Simulation summary

Formula; Case; Theory; Remark; Result
dissociation of adsorbed BBB into adsorbed B2 and B on Mo(321); -; harmonic transition-state theory on RPBE//rev-vdW-DF2; -; "200 °C forward rate constant, log10(k/s⁻¹) 1.4; 300 °C forward rate constant, log10(k/s⁻¹) 3.5; 400 °C forward rate constant, log10(k/s⁻¹) 5.0; log10 of the backward rate constant in site⁻¹ s⁻¹ at 300 °C and unit coverages 7.7"
the reaction Ru(EtCp)2* → Ru(EtCp)* + (EtCp)* on Ru(0001) precovered with 1.3 (EtCp) per nm²; 1.59 nm² cell; harmonic transition-state theory on r2SCAN+rVV10//rev-vdW-DF2; "the same calculation in rev-vdW-DF2 missed its lab check on clean surfaces' barriers; DFT didn't follow the whole path; may be too fast, as any rise to the separated fragments isn't counted"; "200 °C forward rate constant, log10(k/s⁻¹) -2.8; 300 °C forward rate constant, log10(k/s⁻¹) 0.0; 400 °C forward rate constant, log10(k/s⁻¹) 1.9; log10 of the reactive sticking coefficient at 300 °C, neglecting site blocking by the layer -5.0"
the reaction cyclo[C(CHC)CCHCHCH]* → cyclo[C(CHC)CCCHCH]* + H* on Rh(211); -; harmonic transition-state theory on RPBE//rev-vdW-DF2; -; "200 °C forward rate constant, log10(k/s⁻¹) 6.7; 300 °C forward rate constant, log10(k/s⁻¹) 7.9; 400 °C forward rate constant, log10(k/s⁻¹) 8.7; log10 of the backward rate constant in site⁻¹ s⁻¹ at 300 °C and unit coverages 7.9"
reaction Ir(acac)(CO)* → Ir(acac)* + CO* on Ir(111); acac: acetylacetonate; harmonic transition-state theory on optB88-vdW//rev-vdW-DF2; the same calculation in rev-vdW-DF2 missed its lab check on barriers; "200 °C forward rate constant, log10(k/s⁻¹) 8.5; 300 °C forward rate constant, log10(k/s⁻¹) 9.1; 400 °C forward rate constant, log10(k/s⁻¹) 9.5; log10 of the backward rate constant in site⁻¹ s⁻¹ at 300 °C and unit coverages 10.3"